When Cd4SO3 (Pm-3m) is calculated with r²SCAN (remark: doubtful: the cell and its end members may not have kept one structure), the E_mix (ref. CdO and CdS, both Fm3̄m) is 162.7 meV/atom. When Cd4S3O (Pm-3m) is calculated with r²SCAN (remark: doubtful: the cell and its end members may not have kept one structure), the E_mix (ref. CdO and CdS, both Fm3̄m) is 137.3 meV/atom.